With derived from HSE06, and from the study of self-trapping (r2SCAN+rVV10, with the carrier's self-interaction removed), with any spin-orbit correction, we obtain for AgAl(NH3)F4 (space group P21) a computed separation of the self-trapped hole level from the CBM (any SOC correction included in the gap) of 2.66 eV.
Calculations on Na2ZnSiO4 (space group Pc) with derived from HSE06, and from the study of self-trapping (r2SCAN, with the carrier's self-interaction removed), with any spin-orbit correction yield a computed separation of the self-trapped hole level from the CBM (any SOC correction included in the gap) of 3.36 eV.